Calculated properties

- Be3As2 (P63/mmc): DFT (LDA) volume 14.7 Å³ per atom
- MgHf₄InN₂ (#187): DFT-HSE06 (remark: doubtful: it includes the strain energy of another functional's geometry) formation energy -0.98 eV per atom
- A15 V₃Pb: DFT-r2SCAN density of states within about 0.2 eV of the Fermi level 1.276 states/eV per atom
- Ti₄RuPd (#123), (001) plane strained biaxially by -2%: DFT (LDA) calculated band gap 0.00 eV